formula, system, functional, remark, solute segregation energy with respect to the most stable solute site in bulk Mo (negative for attraction) [eV]
interstitial O at the asymmetric 33.6° grain boundary (-2 -13 5)/(-3 -3 2) (Σ33) in bcc Mo, "site ranked 2 of 90 from the most stable by a learned potential, 0.72 solute atoms per nm²", RPBE, not checked against measurements, -2.43